Computed values

(101) surface of α-cristobalite SiO2 with 4.9 Q³ silanols/nm², band of the O-H stretch of weakly hydrogen-bonded OH bonded to Si (mixed with the O-H stretch of OH bonded to Si; one mode per cell) at the reacting site after the step B-O-H* + HfCl4 → B-O-HfCl3* + HCl (earlier: BCl3 binds at O-H and loses Cl as HCl, then H2O replaces the grafted group's Cl with OH, releasing HCl (twice)), 1.6 nm² cell by r2SCAN+rVV10 (remark: the product may have lower forms) → mean internuclear distance r of the bonds taking part in the stretch 0.964 Å, Cartesian harmonic force constant k coupling the two atoms along their bond 48.9 eV/Å², participation of the named motion in the band 48 %, H···O hydrogen-bond length 2.48 Å